Simulation summary

crystal; symmetry; system; theory; one-dimensional root-mean-square displacement of nitrogen at 298 K from r2SCAN [angstrom]
trigonal Li₂ZrN₂; P3̄m1, no. 164; element: N; r2SCAN, harmonic; 0.064